{"compound": "amorphous InGaZnO4 of low density (5.53 g/cm³)", "system": "O atom (bonded to 2 Ga and 1 Zn; 3.45 Å from the defect) at an O vacancy (charge +2; the missing O was bonded to 2 In and 1 Ga; nearest metals In at 2.4 Å, In at 2.5 Å, Ga at 2.9 Å, Ga at 3.0 Å and Zn at 3.1 Å)", "method": "r2SCAN meta-GGA", "remark": "such values missed their lab check; a learned potential made the glass", "nuclear quadrupole coupling constant C_Q of ¹⁷O [MHz]": -5.08, "asymmetry ηQ of the quadrupole coupling tensor": 0.76}